r²SCAN+rVV10 run on clean AlN(10-10) surface, C atom (in C2H6N; bonded to 3 H and N; C-N 1.42 Å) of the adsorbed product of the step Ti(NMe2)4 → Ti(NMe2)3* + NMe2*, adsorbed at a surface density of 1.08 × 10¹⁴ per cm² (remark: the product may have lower forms) finished: length of the shortest carbon–hydrogen bond = 1.09 Å, longest C-H bond distance = 1.17 Å, height above the topmost non-hydrogen atom of the adsorbate-free surface = 2.2 Å